Computed values

Compound  Symmetry  System  Theory  Result
CaMgAgSn2  I-4m2  -  r²SCAN  density of states at the Fermi level 0.21 per eV per atom
Ba2HoPaSb4  P2/m  -  r2SCAN+rVV10  electron effective mass at 3° from [101] 0.29 mₑ; electron effective mass along b 0.31 mₑ; electron effective mass at 6° from [10−1] 1.3 mₑ
Ni2Zn3In  P6/mmm  -  r²SCAN  formation energy -0.13 eV/atom
Sr2VO(PO4)2  Cc  -  HSE  calculated E_gap 2.96 eV
Rb2PdPt2S4  Fmmm  -  r2SCAN+rVV10  conduction-band effective mass 1.20 mₑ
La2Ir5Ge3  Ibam  iridium-193 Mössbauer spectra  r²SCAN  mean IS (vs. metallic Ir) 0.22 mm/s
Sr3Fe2RuO9  P-3m1  -  r2SCAN+U  G-modulus 83.8 GPa; Young's modulus of elasticity 216 GPa; ν 0.29; D_calc 5.77 g/cm^3; bulk modulus 169 GPa; A^U 0.24
FePtSb6  C2/m  -  r2SCAN+rVV10  G-modulus 63.9 GPa; Young's modulus of elasticity 158 GPa; ν 0.23; D_calc 8.36 g/cm^3; bulk modulus 98.2 GPa; A^U 0.16
Sr2Ni3AgSb4  P-4m2  -  r²SCAN  atomic volume 21.8 Å3/atom
Ba2InTeS5  Cmc21  -  r2SCAN+rVV10  atomic volume 27.1 Å3/atom
Dy2Cr2C3  C2/m  -  r²SCAN  mean atoms-in-molecules (AIM) charge on Dy 1.62 e; mean atoms-in-molecules (AIM) charge on Cr 0.98 e; mean atoms-in-molecules (AIM) charge on C -1.73 e
BaAl2Ge2O8  P21/c  -  HSE  calculated minimum vertical gap between the valence and conduction bands 5.95 eV; calculated Eg^SOC 5.95 eV
Ag5Br7  P-1  -  r2SCAN+rVV10  density of states at the Fermi level 0.57 per eV per atom
ZrCoNi4  F-43m  -  r²SCAN  imaginary part of the interband dielectric function at 3 eV 14; imaginary part of the interband dielectric function at 5 eV 8.9
Rb2Ca2AsP  P4mm  -  HSE  calculated minimum vertical gap between the valence and conduction bands 2.41 eV; calculated Eg^SOC 2.21 eV
BaSrAgAu  Amm2  -  r²SCAN  density of states at the Fermi level 0.67 per eV per atom
TiNi4Al3  P4/mmm  -  r²SCAN  G-modulus 82.0 GPa; Young's modulus of elasticity 213 GPa; ν 0.30; D_calc 6.21 g/cm^3; bulk modulus 177 GPa; A^U 1.2
SrCaZr2O6  Cmmm  -  r²SCAN  Zr 4d orbital occupancy per atom 1.8; occupied Zr 4d band center relative to the valence band maximum -2.84 eV; O 2p orbital occupancy per atom 5.1; occupied O 2p band center relative to the valence band maximum -1.73 eV
CaZrTi2O7  P-1  -  r²SCAN  second-order elastic constant C24 -3.7 GPa; second-order elastic constant C25 1.9 GPa; second-order elastic constant C26 3.7 GPa; second-order elastic constant C34 -4.7 GPa; second-order elastic constant C35 2.9 GPa; second-order elastic constant C36 -1.6 GPa
Ag3(PO4)2  P-1  -  r²SCAN  P–O nearest-neighbor distance 1.51 angstrom; Ag–O nearest-neighbor distance 2.10 angstrom
CdVBr4  C2/m  -  HSE  largest unsigned sphere-projected magnetic moment among vanadium sites 2.60 μB
LaRuSn2  Cmcm  -  r²SCAN  size of the Ru NMR quadrupolar coupling CQ 10.6 MHz; highest NQR transition frequency for Ru 2.88 MHz
TiPdCu2Zn  P21/m  -  r²SCAN  average Bader volume of Ti 10.0 Å3; average Bader volume of Pd 17.3 Å3; average Bader volume of Cu 13.4 Å3; average Bader volume of Zn 13.3 Å3
CoAm2(SO4)2(TeO3)2  P-1  -  HSE  calculated minimum vertical gap between the valence and conduction bands 3.20 eV
Ni9IrZn2  P4/mmm  -  r²SCAN  Js 0.48 T; spin polarisation P(EF) -42 %
Ca2Yb(BO3)2  C2/m  -  r²SCAN  imaginary part of the interband dielectric function at 0.5 eV 2.4; imaginary part of the interband dielectric function at 0.75 eV 2.0; imaginary part of the interband dielectric function at 1 eV 2.5; imaginary part of the interband dielectric function at 1.25 eV 1.6; imaginary part of the interband dielectric function at 1.5 eV 0.82; imaginary part of the interband dielectric function at 2 eV 0.82
V5Cr  Cmmm  -  r²SCAN  average Bader volume of V 12.6 Å3; average Bader volume of Cr 14.8 Å3
C11H8Cl2N2O2  P-1  -  r2SCAN+rVV10  C 2p orbital occupancy per atom 2.6; occupied C 2p band center relative to the valence band maximum -5.38 eV; H 1s orbital occupancy per atom 0.7; occupied H 1s band center relative to the valence band maximum -6.43 eV; O 2p orbital occupancy per atom 4.4; occupied O 2p band center relative to the valence band maximum -4.55 eV
Mg2Rh5Si3  Cmc21  -  r²SCAN  resistivity–mean free path product along the worst axis 33.3 ×10⁻¹⁶ Ω m²
Ba4RuIr2O10  Cmc21  -  r²SCAN  magnetic moment on the ruthenium atom 1.12 μB
Hf3VMn8  P3m1  -  r²SCAN  mean atoms-in-molecules (AIM) charge on Hf 1.19 e; mean atoms-in-molecules (AIM) charge on V 0.57 e; mean atoms-in-molecules (AIM) charge on Mn -0.52 e
γ-glycine (aminoacetic acid)  -  -  r2SCAN+rVV10  conduction-band effective mass 2.60 mₑ